Simulation summary

We ran r²SCAN on Sb2 Ti6 V1 (P$\bar{6}$2m, no. 189) and found that its Sb 5p orbital occupancy per atom is 3.8 and its centre of gravity of the occupied Sb 5p states with respect to the Fermi energy is -3.86 eV.
We ran r²SCAN+rVV10 on Cd1 Se1 Te1 Zn1 (R3m, no. 160) and found that its Te 5p orbital occupancy per atom is 5.1, its band center ε_5p − E$_{VBM}$ of occupied Te states is -2.34 eV, its Se 4p orbital occupancy per atom is 5.1 and its band center ε_4p − E$_{VBM}$ of occupied Se states is -3.17 eV.
When Ge1 Ir2 Si1 (P2$_1$/m, no. 11) is calculated with r²SCAN, the Ir 5d orbital occupancy per atom is 8.1, the centre of gravity of the occupied Ir 5d states with respect to the Fermi energy is -3.15 eV, the Ge 4s orbital occupancy per atom is 1.4, the centre of gravity of the occupied Ge 4s states with respect to the Fermi energy is -9.34 eV, the Ge 4p orbital occupancy per atom is 2.7 and the centre of gravity of the occupied Ge 4p states with respect to the Fermi energy is -4.28 eV.
When C22H12MnO8 (P-1) is calculated with r²SCAN+rVV10, the O 2p orbital occupancy per atom is 4.6 and the band center ε_2p − E$_{VBM}$ of occupied O states is -4.93 eV.
When Fe1 O6 Sb1 Zn2 (P2$_1$/m, no. 11) is calculated with r²SCAN+U, the Sb 5p orbital occupancy per atom is 1.1, the band center ε_5p − E$_{VBM}$ of occupied Sb states is -5.25 eV, the O 2p orbital occupancy per atom is 5.2 and the band center ε_2p − E$_{VBM}$ of occupied O states is -2.84 eV.
We ran r²SCAN+rVV10 on Fe1 Te2 W1 (P3m1, no. 156) and found that its Fe 3d orbital occupancy per atom is 7.0, its centre of gravity of the occupied Fe 3d states with respect to the Fermi energy is -2.02 eV, its W 5d orbital occupancy per atom is 5.0, its centre of gravity of the occupied W 5d states with respect to the Fermi energy is -2.93 eV, its Te 5s orbital occupancy per atom is 1.8 and its centre of gravity of the occupied Te 5s states with respect to the Fermi energy is -11.86 eV.
We ran r²SCAN on Mg5ZnGa6 (Immm) and found that its Zn 3d orbital occupancy per atom is 10, its centre of gravity of the occupied Zn 3d states with respect to the Fermi energy is -7.71 eV, its Ga 4s orbital occupancy per atom is 1.5, its centre of gravity of the occupied Ga 4s states with respect to the Fermi energy is -6.04 eV, its Ga 4p orbital occupancy per atom is 2.7 and its centre of gravity of the occupied Ga 4p states with respect to the Fermi energy is -3.30 eV.
When Hf1 Pd15 Y4 (P4/mmm, no. 123) is calculated with r²SCAN, the Y 4d orbital occupancy per atom is 2.0, the centre of gravity of the occupied Y 4d states with respect to the Fermi energy is -2.79 eV, the Hf 5d orbital occupancy per atom is 2.7, the centre of gravity of the occupied Hf 5d states with respect to the Fermi energy is -3.19 eV, the Pd 4d orbital occupancy per atom is 9.3 and the centre of gravity of the occupied Pd 4d states with respect to the Fermi energy is -2.70 eV.
We ran r²SCAN+rVV10 on La4 Ru1 S2 Se1 (P2/m, no. 10) and found that its La 5d orbital occupancy per atom is 2.0, its centre of gravity of the occupied La 5d states with respect to the Fermi energy is -2.94 eV, its La 4f orbital occupancy per atom is 0.2, its centre of gravity of the occupied La 4f states with respect to the Fermi energy is -2.24 eV, its Ru 4d orbital occupancy per atom is 7.4 and its centre of gravity of the occupied Ru 4d states with respect to the Fermi energy is -1.91 eV.
When Na3 Se6 U2 V1 (C2/m, no. 12) is calculated with r²SCAN, the U 6d orbital occupancy per atom is 2.2, the U 5f orbital occupancy per atom is 3.0, the band center ε_5f − E$_{VBM}$ of occupied U states is -0.80 eV, the V 3d orbital occupancy per atom is 3.7, the band center ε_3d − E$_{VBM}$ of occupied V states is -1.52 eV and the Se 4p orbital occupancy per atom is 4.7.
When Br4 Co1 Li2 (P2/m, no. 10) is calculated with r²SCAN+U, the Co 3d orbital occupancy per atom is 7.3, the band center ε_3d − E$_{VBM}$ of occupied Co states is -3.28 eV, the Br 4p orbital occupancy per atom is 5.6 and the band center ε_4p − E$_{VBM}$ of occupied Br states is -1.75 eV.
When Ba1 Ga1 Pd1 Zn2 (Imm2, no. 44) is calculated with r²SCAN, the Ga 4s orbital occupancy per atom is 1.6, the centre of gravity of the occupied Ga 4s states with respect to the Fermi energy is -6.13 eV, the Ga 4p orbital occupancy per atom is 2.9 and the centre of gravity of the occupied Ga 4p states with respect to the Fermi energy is -2.15 eV.